DFT results

Q: What does r2SCAN+rVV10 give for the reaction AlCl3 → AlCl2* + Cl* (dissociative adsorption) on bare wurtzite ZnO(10-10) (cell area 1.34 nm²)?
A: The position of the slab's highest filled level on the vacuum scale prior to the reaction step is -5.91 eV, the slab LUMO energy relative to vacuum before the reaction step is -4.68 eV and the out-of-plane dipole moment change per cell from the starting surface to the transition state (outward positive) is -0.31 e Å.